{"compound": "Si(100)-(2×1), with one Cl on each dimer atom", "system": "one impact of a neutral 25 eV F atom, incident along the normal, aimed at a point 0.1 Å from the highest Si atom, on a line that passes 0.75 Å from Cl 1.9 Å above the top and 0.10 Å from Si at the top, slab at 0 K", "method": "r2SCAN molecular dynamics", "remark": "one trajectory, not a mean", "E_kin of the remaining atoms at the final time step (387 fs) [eV]": 5.86, "potential-energy increase ΔEp in the final frame, at 387 fs [eV]": 9.58, "accumulated damping loss E_damp to the surrounding solid at the last time step (t = 387 fs) [eV]": 5.43}
{"compound": "Pt(MeCp)Me3 adsorbed on bare wurtzite ZnO(10-10)", "system": "coverage 0.75 per nm², intact", "method": "r2SCAN+rVV10", "remark": "partly dissociated, with a bond stretched by over 18%", "adsorption-induced deformation energy of the surface [eV]": 0.44, "adsorbate contribution to the deformation energy [eV]": 1.75, "adsorbate-surface interaction energy E_int at the adsorbed geometry [eV]": -3.62, "non-local van der Waals contribution to the adsorption energy [eV]": -0.75}
{"compound": "the reaction Ir(CH2CHCH2)3* → Ir(CH2CHCH2)2(CH2CHCH)* + H* on Ir(111) precovered with 5.6 CO per nm²", "system": "1.61 nm² cell", "method": "harmonic transition-state theory on optB88-vdW//rev-vdW-DF2", "remark": "the same calculation in rev-vdW-DF2 missed its lab check on clean surfaces' barriers; the barrier may be too high, as the path starts above the reactants' lowest state; any barrier to entering the layer is left out; may be too fast, as any rise to the separated fragments isn't counted", "log₁₀ of the reaction probability per gas-surface collision at 300 °C, without blocking by the layer": -0.3}
{"compound": "bixbyite In2O3", "space_group": "Ia-3", "system": "Mg on In's site next to a vacancy of In, in its lowest form at each charge", "method": "DD-r2SCAN", "remark": "the supercell may bias an open shell's anisotropy; not checked against measurements", "biaxial strain coefficient of the defect formation energy ((001) plane, tensile positive), lowest value over all orientations, charge state -1, Fermi energy at the valence-band edge [meV/%]": -25, "biaxial strain coefficient of the defect formation energy ((001) plane, tensile positive), highest value over all orientations, charge state -1, Fermi energy at the valence-band edge [meV/%]": 65, "strain derivative of the defect formation energy for uniaxial stress along [110] (tensile strain positive), charge state -1, EF at the VBM, minimum over defect orientations [meV/%]": -44, "formation energy change per unit tensile strain under [110] uniaxial stress, highest value over orientations, q = -1, EF at the valence band maximum [meV/%]": 89}
{"compound": "amorphous HfO₂ with 6.7 OH groups/nm²", "system": "surface O atom (bonded to 2 Hf, and to C of the adsorbate; 2.3 Å below the adsorbate-free surface's top heavy atom) beside intact adsorbed CF2, coverage 0.84 per nm²", "method": "HSE06 ΔSCF on r2SCAN+rVV10 geometries", "remark": "its lab check passed, but had no case like this; one small patch, and a learned potential made the glass; partly dissociated, with a bond stretched by over 18%; at best metastable, as a reacted form is lower; a bond of the surface opens", "EB(O 1s) (adsorbate-free surface E_vac = 0, calibrated to one experimental line) [eV]": 536.12, "oxygen 1s core-electron binding energy shift (ΔCEBE) from the same level in the substrate [eV]": 1.77}
{"compound": "bare NiAl(110)", "system": "ordered monolayer of the phosphonic acid C4H11O3P (R-PO(OH)2 → RPO3* + H2, R = butyl)", "method": "rev-vdW-DF2", "remark": "not checked against measurements; a small difference, which magnifies errors; at one density or more, the molecules pull a cation off the surface, and may etch it", "reaction energy per additional molecule as coverage goes from 3.46 to 4.33 nm⁻² (negative if favourable) [eV]": 0.5}
{"compound": "Rh-on-Rh(111) thermal ALD, MeCpRh(CHD) pulse then O₃ pulse", "system": "doses: 10 Pa for 2 s then 100 Pa for 10 s, with 5 s purges, chd: 1,3-cyclohexadiene", "method": "a mean-field microkinetic model on r2SCAN+rVV10//rev-vdW-DF2 (worse than guessing on published processes)", "remark": "this model missed its lab check; the model has no sink for the precursor's carbon, so any that stays limits growth; the slab's lower magnetic state isn't used; self-limited growth, with solid Rh2O3 favoured", "net growth per cycle of rhodium at a deposition temperature of 200 °C [atoms/nm²]": 1.5}
{"compound": "reaction N2H4* → 2 NH2* on Ru(10-15) precovered with 0.6 cymene per nm²", "system": "1.69 nm² cell, cymene: p-cymene", "method": "harmonic transition-state theory on RPBE//rev-vdW-DF2", "remark": "the search may have missed a lower arrangement of the layer", "log10 k_fwd (s⁻¹) at 200 °C": 9.6, "log10 k_fwd (s⁻¹) at 300 °C": 10.3, "log10 k_fwd (s⁻¹) at 400 °C": 10.8, "log10(k_rev/s⁻¹) at 300 °C, per site at unit coverages": -12.6}
{"compound": "amorphous ternary oxide containing indium and zinc in a mole ratio of 1 to 3", "system": "O atom (bonded to 3 Zn; to 4 Zn without the defect; 1.66 Å from the defect) at interstitial H (charge +1; as a hydroxyl; nearest metals Zn at 2.3 Å, Zn at 2.5 Å, In at 2.6 Å, In at 2.9 Å and Zn at 2.9 Å)", "method": "LAK on r2SCAN geometries", "remark": "such values missed their lab check; a learned potential made the glass; includes a lasting rearrangement of the glass", "¹⁷O quadrupole coupling constant (C_Q) [MHz]": 3.53}
{"compound": "gaseous Al(SiH3)Cl2", "system": "name: dichloro(silyl)aluminium", "method": "G0W0@ωB97X-D3(BJ)//ωB97X-D3(BJ)", "remark": "not checked against measurements", "negative of the energy of occupied level 8 relative to vacuum, counted from the highest, degenerate levels grouped [eV]": 18.3, "negative of the energy of occupied level 9 relative to vacuum, counted from the highest, degenerate levels grouped [eV]": 25.1}
{"compound": "an As vacancy with added H near the interface of Al2O3 on cation-terminated In0.5Ga0.5As(001)", "system": "2.0 Å into the In0.5Ga0.5As from interface 1, the upper cation-terminated (001) face of In0.5Ga0.5As against Al2O3", "method": "HISS", "remark": "one site in one model; the passivant doesn't stay bonded at the defect; includes a wider rearrangement of the stack; its depth differs with its charge; the same calculation in HSE06 missed its lab check", "thermodynamic charge-state transition energy (+4/+2) from the valence band top of In₀.₅Ga₀.₅As [eV]": 0.03, "thermodynamic charge-state transition energy (+2/0) from the valence band top of In₀.₅Ga₀.₅As [eV]": 0.35}
{"compound": "pristine Co(0001)", "system": "C atom (in C2H5N; bonded to 2 H and N, and to 2 Co of the surface) of the adsorbed product of the step NMe2* → MeN=CH2* + H* (earlier: NMe2 is adsorbed alone), coverage 1.19 per nm²", "method": "PBEsol ΔSCF on r2SCAN+rVV10 geometries", "remark": "its lab check passed, but had no case like this; the product may have lower forms", "binding energy of the C 1s photoemission line (zero at the Fermi level, calibrated using one measured line) [eV]": 284.99}
{"compound": "tetragonal copper dialuminide (CuAl₂)", "space_group": "I4/mcm, tetragonal", "system": "potassium impurity atoms dissolved, rich limits set by the pure elements or spontaneous vacancies, ignoring other compounds", "method": "RPBE on r2SCAN geometries", "remark": "the same calculation in r2SCAN missed its lab check", "equilibrium activation energy Q for diffusion via Al vacancies in the Cu-rich limit, measured from its lowest-energy site [eV]": 1.48, "activation energy for Al-vacancy-mediated diffusion at equilibrium under Al-rich conditions, referenced to the most stable site [eV]": 1.71}
{"compound": "tetragonal rutile tin(IV) oxide", "system": "Pt on the Sn site, charge +1, spin 1/2, about D2h symmetry, nucleus: O with 1 Pt at 2.00 Å and 2 Sn at 2.08 to 2.11 Å, 2.0 Å from the atom with the most spin, mean of 4 alike", "method": "DD-PBE0 on HSE06 geometries", "Fermi contact hyperfine coupling a_iso of ¹⁷O [MHz]": -2.75, "electron–nuclear dipolar coupling constant T for ¹⁷O (A∥ = A_iso + 2T) [MHz]": -5.63, "quadrupolar coupling constant χ of oxygen-17 [MHz]": 8.36, "spin density integrated over the atom's Voronoi cell [electrons]": 0.028}
{"compound": "product complex for the gas-phase protonolysis reaction InCl₂F + HCl → InCl₃ + HF", "system": "singlet", "method": "ωB97M-V//ωB97X-D3(BJ)", "remark": "not checked against measurements", "H(298 K) − ΣH(free reactants, 298 K) [kJ/mol]": -94.5}
{"compound": "gaseous ScCl3(NCMe)", "system": "name: (acetonitrile)trichloroscandium", "method": "G0W0@ωB97X-D3(BJ)//ωB97X-D3(BJ)", "remark": "not checked against measurements", "negative of the energy of occupied level 13 relative to vacuum, counted from the highest, degenerate levels grouped [eV]": 39.6}
{"compound": "α-gallium mononitride", "system": "N-B pair (Nᵢ–B_Ga), charge +2, Cs symmetry", "method": "HSE06 at r2SCAN's lattice", "average N–N bond length over 2 bonds to the defect N [Å]": 1.388, "mean B–N distance (defect B to 3 N neighbours) [Å]": 1.460}
{"compound": "monoclinic zirconium(IV) oxide", "space_group": "P2₁/c, monoclinic", "system": "N-Hf pair (N_O–Hf_Zr), charge +2, spin 1/2, on the O site with 3 Zr at a mean 2.09 Å, about C1 symmetry", "method": "PBEsol on HSE06 geometries", "combined contribution of all hafnium atoms to the net spin magnetisation [electrons]": 0.00, "combined contribution of all nitrogen atoms to the net spin magnetisation [electrons]": 0.70, "combined contribution of all oxygen atoms to the net spin magnetisation [electrons]": 0.28, "combined contribution of all zirconium atoms to the net spin magnetisation [electrons]": 0.03}
{"compound": "bilayer of GaSe-type GaInS2 (S-In-Ga-S from the bottom) on SnS2 in AbC AbbA stacking", "system": "sites lettered from the bottom, anions in capitals, strained to a common lattice", "method": "rev-vdW-DF2", "remark": "not checked against measurements", "absolute VBM position (referenced to the vacuum above) [eV]": -6.244, "CB edge position vs. top vacuum level [eV]": -5.108}
{"compound": "gaseous LuI", "system": "name: lutetium monoiodide", "method": "G0W0@ωB97X-D3(BJ)//ωB97X-D3(BJ)", "remark": "not checked against measurements", "negative of the energy of occupied level 1 relative to vacuum, counted from the highest, degenerate levels grouped [eV]": 6.9, "negative of the energy of occupied level 2 relative to vacuum, counted from the highest, degenerate levels grouped [eV]": 9.8, "negative of the energy of occupied level 3 relative to vacuum, counted from the highest, degenerate levels grouped [eV]": 10.8, "negative of the energy of occupied level 4 relative to vacuum, counted from the highest, degenerate levels grouped [eV]": 17.7, "negative of the energy of occupied level 5 relative to vacuum, counted from the highest, degenerate levels grouped [eV]": 20.3, "negative of the energy of occupied level 6 relative to vacuum, counted from the highest, degenerate levels grouped [eV]": 37.6}
{"compound": "splitting of Si(GeH₃)₃-GeH₃ (model cluster for SiGe) at its Si–Ge bond by the OH⁻ anion together with the N(CH₃)₄⁺ cation in aqueous medium", "system": "3 further explicit waters, etchant at 1 mol/L, its parts already together, associative path", "method": "PBE0-D3(BJ)/SMD//B3LYP-D4", "remark": "this method missed its lab check; the change with temperature is unreliable; ωB97M-V's barriers for Ge and SiGe are far above those from measured etch rates", "log10 of the Eyring rate constant per bond (s⁻¹) at 80 °C and 1 M preassociated etchant": 3.0}
{"compound": "interstitial C near the interface of nitrided SiO2 on the polar faces of 4H-SiC", "system": "0.4 Å into the 4H-SiC from interface 1, the Si face, (0001), of 4H-SiC against nitrided SiO2, bonded to 4 Si at charge +2, bonded to 4 Si at charge -2", "method": "HISS", "remark": "one site in one model; the defect moves or rebonds away from this site; a charge may be bound only by the small cell; its depth differs with its charge; the same calculation in HSE06 missed its lab check", "spacing of the (q/q−1) and (q+1/q) charge transition levels, U_eff = ε(q/q−1) − ε(q+1/q), at q = +1 [eV]": 0.73}
{"compound": "decomposition of surface-bound HCOOH to surface-bound COOH and H on Mo(110) with 1.7 coadsorbed (CH₃)₃CN per nm²", "system": "1.75 nm² cell", "method": "rev-vdW-DF2", "length of the breaking C-H bond in the transition state [Å]": 1.43, "magnitude of the TS imaginary frequency with the slab atoms held fixed [cm^-1]": 592, "transition-state net Bader charge of the adsorbate [e]": -1.00, "change in forward activation energy on including zero-point energy [eV]": -0.14}
{"compound": "amorphous indium gallium zinc oxide with an atomic ratio of In:Ga:Zn = 3:1:2", "system": "In atom (bonded to 6 O; 2.72 Å from the defect) at two interstitial H from a split H2 (charge 0; as one H on metal and a hydroxyl; the metals nearest to either H are Zn at 1.6 Å, Zn at 1.9 Å, Ga at 2.3 Å, Zn at 2.5 Å and In at 2.7 Å)", "method": "LAK on r2SCAN geometries", "remark": "such values missed their lab check, which had only other elements; a learned potential made the glass; includes a lasting rearrangement of the glass", "¹¹⁵In NQCC (C_Q) [MHz]": 228}
{"compound": "wurtzite aluminium nitride", "system": "N-Zr pair (Nᵢ–Zr_Al), charge +1, spin 1/2, about C1 symmetry, nucleus: Al with 4 N at 1.85 to 1.87 Å, 2.7 Å from the atom with the most spin", "method": "r2SCAN on HSE06 geometries", "remark": "the isotropic part lacks core polarization", "a_iso(²⁷Al) [MHz]": 62.9, "²⁷Al dipolar hyperfine coupling b (A∥ = a_iso + 2b) [MHz]": 7.34}
{"compound": "all-amorphous Al₂O₃-on-InGaZnO₄ stack", "system": "O atom (bonded to 3 Al at 1.78 to 1.83 Å; 5.3 Å into the amorphous Al2O3 from the interface) in a stack", "method": "PBEsol ΔSCF on HSE06 geometries", "remark": "atoms' shifts narrowly missed their lab check; one small model of the interface", "O 1s BE shift (reference: mean peak position inside the amorphous Al₂O₃ film) [eV]": 0.06, "initial-state contribution to the O 1s core-level shift relative to the mean line inside the amorphous Al₂O₃ [eV]": -0.02, "final-state (relaxation) component of the O 1s chemical shift referenced to the mean peak position inside the amorphous Al₂O₃ [eV]": 0.08}
{"compound": "amorphous ternary oxide containing indium and gallium in a mole ratio of 1 to 2", "system": "Ga atom (neighbours O at 1.83, 1.84 and 1.87 Å; H at 1.62 Å; nearest metal Ga at 3.00 Å; 1.44 Å from the defect) at an O vacancy holding one H (charge -1; as H on metal; the missing O was bonded to 1 In and 3 Ga; nearest metals Ga at 1.4 Å, Ga at 2.0 Å, Ga at 2.3 Å, In at 3.1 Å and Ga at 3.3 Å)", "method": "r²SCAN", "remark": "not checked against measurements; a learned potential made the glass; metals trap two of the electrons, and in HSE06 such forms are almost never as stable as charge +1; without the cell's charged background, about 0.2 eV higher per unit of positive charge; with the core hole its sign may differ", "ΔEB(Ga 1s, initial state) with respect to the pristine-film Ga average [eV]": 0.31, "initial-state Ga 1s core-level shift (CLS) from the same atom's binding energy in the pristine structure [eV]": 0.54}
{"compound": "parallel-plate capacitor of wurtzite-type Al₀.₆₇Sc₀.₃₃N(0001) with both W(110) plates grounded", "system": "10 cation planes thick, ordered alloy with zigzag chains of the rarer cation, bcc W strained to fit the film, abrupt single-domain model", "method": "LDA on r2SCAN+rVV10 geometries", "remark": "not checked against measurements", "out-of-plane electric field in the film (negative when opposite to the polarization) [MV/cm]": 2.0}
{"compound": "perovskite SrTiO₃:Nd,Al (3 Nd_Sr + 3 Al_Ti per 8 f.u.)", "system": "one quasi-random cell, stress-free, space group P1, pseudocubic axes a ≤ b ≤ c, single domain at 0 K and fixed strain", "method": "LDA", "remark": "the same calculation in r2SCAN+rVV10 missed its lab check; the cell is polar, so this may be a frozen ferroelectric's response; omits the quantum motion that keeps real SrTiO3 non-polar", "mean static dielectric constant ε0": 68.3, "zero-frequency relative permittivity along a": 72.8, "εb(0)": 91.7, "static relative permittivity along the c axis": 40.3}
{"compound": "MFM capacitor at V = 0 (film: Pca21 HfO₂ (001), both electrodes: Mo (110))", "system": "8 cation planes thick, bcc Mo strained to fit the film, abrupt single-domain model, polarization counted from cubic fluorite, with 1/2 H added for each outermost cation at its top interface, polarized toward the top interface", "method": "r2SCAN+rVV10", "remark": "not checked against measurements", "out-of-plane electric field in the film (negative when opposite to the polarization) [MV/cm]": 1.8}
{"compound": "zinc blende gallium monophosphide", "system": "vacancy-Cd pair (V_P–Cd_Ga), charge +1, spin 1/2, about Cs symmetry, nucleus: Ga with 3 P at 2.31 to 2.32 Å, 4.3 Å from the atom with the most spin", "method": "r2SCAN on HSE06 geometries", "remark": "this charge is never the stable one", "spin density integrated over the atom's Voronoi cell [electrons]": 0.141}
{"compound": "substitutional chlorine on the inner sulfur sublattice of a free-standing TiS₃ monolayer", "method": "r2SCAN+rVV10", "remark": "depends on the cell's size; a carrier spreads over the cell; not checked against measurements", "neutral formation energy from Cl₂ gas and α-S [eV]": -0.58}